Sr2CdZnO2Se2 (P3m1) / r²SCAN / mean Bader basin volume (Sr): 18.8 Å³ / mean Bader basin volume (Cd): 20.4 Å³ / mean Bader basin volume (Zn): 14.0 Å³ / mean Bader basin volume (O): 18.7 Å³ / mean Bader basin volume (Se): 32.8 Å³
Y3Al2Ge4 (P-1) / r²SCAN / mean Bader basin volume (Y): 16.6 Å³ / mean Bader basin volume (Al): 11.1 Å³ / mean Bader basin volume (Ge): 28.8 Å³
HfZrAsP (P63mc) / r²SCAN / mean Bader basin volume (Hf): 13.6 Å³ / mean Bader basin volume (Zr): 14.0 Å³ / mean Bader basin volume (As): 25.8 Å³ / mean Bader basin volume (P): 23.0 Å³
copper magnesium vanadium oxide (Cu4Mg2V6O21) (P1) / r²SCAN+U / mean Bader basin volume (Cu): 10.8 Å³ / mean Bader basin volume (Mg): 5.0 Å³ / mean Bader basin volume (V): 7.4 Å³ / mean Bader basin volume (O): 16.3 Å³
C8H5NO (P21/c) / r²SCAN+rVV10 / mean Bader basin volume (C): 9.9 Å³ / mean Bader basin volume (H): 5.8 Å³ / mean Bader basin volume (O): 17.5 Å³ / mean Bader basin volume (N): 21.2 Å³
Ba6AsP2S (P21/c) / r²SCAN+rVV10 / mean Bader basin volume (Ba): 34.2 Å³ / mean Bader basin volume (As): 45.4 Å³ / mean Bader basin volume (P): 48.1 Å³ / mean Bader basin volume (S): 36.2 Å³
ScSeBr (Pmmn) / r²SCAN+rVV10 / mean Bader basin volume (Sc): 10.5 Å³ / mean Bader basin volume (Se): 32.8 Å³ / mean Bader basin volume (Br): 36.7 Å³
thallium mercury chloride (TlHgCl3) (Pnma) / r²SCAN+rVV10 / mean Bader basin volume (Tl): 29.3 Å³ / mean Bader basin volume (Hg): 20.4 Å³ / mean Bader basin volume (Cl): 28.1 Å³
cesium lanthanum indium chloride (Cs2LaInCl6) (P21/c) / r²SCAN+rVV10 / mean Bader basin volume (Cs): 39.3 Å³ / mean Bader basin volume (La): 20.6 Å³ / mean Bader basin volume (In): 29.9 Å³ / mean Bader basin volume (Cl): 36.8 Å³
Zn7Ga5 intermetallic (C2/m) / r²SCAN / mean Bader basin volume (Zn): 15.1 Å³ / mean Bader basin volume (Ga): 17.0 Å³
C8H2O3Cl2 (C2/c) / r²SCAN+rVV10 / mean Bader basin volume (C): 8.6 Å³ / mean Bader basin volume (H): 5.6 Å³ / mean Bader basin volume (O): 16.7 Å³ / mean Bader basin volume (Cl): 27.4 Å³
Ca2Cu3Al5 (Ibam) / r²SCAN / mean Bader basin volume (Ca): 14.0 Å³ / mean Bader basin volume (Cu): 25.7 Å³ / mean Bader basin volume (Al): 15.6 Å³